DFT results

## wurtzite Al0.67Sc0.33N with Ge on 18.8% of the cation sites and compensating vacancies on 6.25% of the cation sites, stress-free, one quasi-random Al20Sc16Ge9N48 cell, single domain
r2SCAN+rVV10 results
remark: not checked against measurements
piezoelectric tensor component e33: 2.50 C/m2
piezoelectric tensor component e31: -0.51 C/m2
piezoelectric tensor component e15: -0.22 C/m2
e31,f: -1.93 C/m2

## the gas-phase reaction Mo(acac)3 → Mo(acac)2(CH3) + CH3C(O)CHCO, acac: acetylacetonate
PBE0-D3(BJ) results
remark: the same calculation in ωB97M-V missed its lab check on main-group barriers; the saddle lies below the separated products; a bond opens before this saddle, over an unknown barrier
ΔH‡_298 (single step): 260.8 kJ mol⁻¹
ΔS‡ at 298 K and 1 bar for one step: 11 J/(mol K)

## zirconium trialuminide (I4/mmm), (101) facet, outer planes as cut: Al/Al/Al/Al at depths of 0.0/0.5/1.0/1.5 Å, number 1 by rising energy of 2 such terminations, which differ deeper down, axes: 4.0 × 4.0 × 17.3 Å
optB88-vdW//rev-vdW-DF2 results
remark: not checked against measurements
WF: 4.74 eV
experiment: ZrAl3 (phase not stated): work function = 3.31 eV (1400 K, approximate)

## monoclinic ZrO₂(1̄11) with a bridging hydroxyl coverage of 4.5 OH/nm², reaction O-H* + SiCl4 → O-SiCl3* + HCl (first ligand exchange), lateral cell area of 1.33 nm²
r2SCAN+rVV10 results
remark: the saddle covers only part of the step
Bader charge of the reacting O atom at the transition state: -1.44 e
Bader charge of the reacting H atom at the transition state: 0.62 e
Bader charge of the reacting Si atom at the transition state: 3.05 e
Bader charge of the reacting Cl atom at the transition state: -0.71 e

## low-density a-InGaZnO₄ (ρ = 5.24 g/cm³), Zn atom (bonded to 4 O at 1.93 to 2.01 Å), defect-free quenched configuration #5
HSE06 on r2SCAN geometries results
remark: such values missed their lab check; a learned potential made the glass; the sign means little, as η is near 1
nuclear quadrupole coupling constant C_Q of ⁶⁷Zn: 10.9 MHz

## quartz (silicon dioxide) (P3₂21), V_Si-P_Si pair, charge -3, C1 symmetry, local vibrational mode: the 2nd highest of 2 found about its light atoms, mainly a stretch of O-P, in a phonon gap
DFT-r2SCAN results
remark: further local modes may be missing
normalized kinetic energy distribution (KED) weight in the mode for a neighboring O atom 1.59 Å away from the defect's P: 0.60
fraction of the mode's kinetic energy localized on the defect's P atom: 0.13
mode KE fraction on one nearby Si: 0.07
normalized kinetic energy distribution (KED) weight in the mode for a neighboring O atom 1.57 Å away from the defect's P: 0.06

## near-interfacial V_O in an amorphous HfO₂/In₃GaZn₂O₈ bilayer, both layers amorphous, 5.5 Å from interface 2 in a-In₃GaZn₂O₈, coordinated by 1 Ga, 1 In and 1 Zn
HISS results
remark: one site in one model; shallow levels aren't counted; a nearby site is lower; a lower state of another sort isn't counted; a lower structure may be missing
stable defect charge at EF − EV = 0, with EV that of a-In₃GaZn₂O₈: 2 e
stable charge state with the Fermi level at the conduction band minimum of a-In₃GaZn₂O₈: 0.00 e

## diamond cubic silicon (Fd3̄m), Hᵢ-Pt_Si pair, charge -1, C1 but nearly Cs symmetry, local vibrational mode: the 2nd highest of 3, a bend or wag of H across its bond to Pt
RPBE at r2SCAN's lattice results
remark: the ground state's spin is unsure
harmonic frequency calculated in the 64-atom host supercell with one k-point: 601 cm-1

## H-loss channel forming HOCH₂CH₂O⁻ in DEA to gaseous HOCH₂CH₂OH, parent molecule: ethylene glycol
PBE0-D3(BJ)//ωB97X-D3(BJ) results
remark: not checked against measurements
thermochemical threshold Eth(0 K): 2.13 eV

## (0001) surface of β-Si₃N₄ with NH₂ and NH coverages of 6.0 and 6.0 nm⁻², N atom (in Cl4H5HfN3Ta; bonded to 2 H and Hf; accepting an H bond from N) of the adsorbed product of the step Hf-N-H* + TaCl5 → Hf-N-TaCl4* + HCl (earlier: HfCl4 binds at N-H and loses Cl as HCl, then NH3 replaces the grafted group's Cl with NH2, releasing HCl (three times)), adsorption density 0.67 nm⁻²
r2SCAN on r2SCAN+rVV10 geometries results
remark: the product may have lower forms
Q_Bader of N (ground state): -1.39 e
net Bader charge of the core-ionized nitrogen atom, core-hole charge included: -1.24 e
Bader electron gain ΔN of the adsorbate in response to core ionization (overestimates the transferred charge): 0.19

## cubic indium(III) phosphide (F4̄3m), Crᵢ center
r2SCAN+rVV10 with HSE06 band edges results
remark: a lower state may be missing; less sure for a partly filled d or f shell; a charge may not be stable
(+2/+1) thermodynamic transition level above the valence band edge: 0.17 eV
(+2/+1) thermodynamic transition level below the conduction band edge: 1.24 eV

## amorphous 1:2:1 indium-gallium-zinc oxide, In atom (bonded to 5 O; 3.45 Å from the defect) at interstitial H (charge -1; as H on metal; nearest metals Zn at 1.7 Å, Ga at 1.9 Å, Zn at 2.6 Å, Ga at 2.9 Å and In at 3.0 Å)
DFT-r2SCAN results
remark: not checked against measurements; a learned potential made the glass; usually not the lowest form at this charge; includes a lasting rearrangement of the glass; without the cell's charged background, about 0.2 eV higher per unit of positive charge; with the core hole its sign may differ
In 1s XPS binding energy shift (initial-state approximation) referenced to the mean of all In sites in the defect-free film: -0.01 eV
change in the atom's initial-state In 1s binding energy on introducing the defect: -0.11 eV

## (10-14) twin boundary in corundum Al2O3
DFT-r2SCAN results
remark: not checked against measurements
grain-boundary energy, γGB: 1.953 J/m2
grain boundary excess volume per unit area: 0.11 Å

## Ru(0001)/amorphous HfO₂/Ru(0001) stack, O atom (bonded to 2 Hf at 2.00 to 2.03 Å and 1 Ru at 2.32 Å; 2.4 Å into the amorphous HfO2 from the electrode's outer plane) in a stack
PBEsol ΔSCF on r2SCAN geometries results
remark: atoms' shifts narrowly missed their lab check; one small model of the interface; the stack has a lower, rebuilt form; the shift's zero is unsure by a few tenths of an eV
O 1s core-level shift with respect to the mean binding energy in a-HfO₂ 3–5.5 Å from the metal: -0.17 eV
initial-state part of the O 1s XPS chemical shift, measured from the mean peak position 3–5.5 Å away from the metal in the amorphous HfO₂: 0.27 eV
final-state part of the O 1s CLS (vs. a-HfO₂ mean, 3–5.5 Å from the metal): -0.44 eV

## one Li atom on free-standing monolayer h-BN with a divacancy
HSE06+rVV10 on r2SCAN+rVV10 geometries results
remark: not checked against measurements; leaving the opening costs more
Eb for penetration through the sheet, from the landing site: 0.49 eV

## gas-phase DEA pathway of P(SiH₃)₃ with P(SiH₃)₂⁻ as the ionic fragment and SiH₃ as the neutral fragment
PBE0-D3(BJ)//ωB97X-D3(BJ) results
remark: not checked against measurements
thermochemical threshold Eth(0 K): 0.81 eV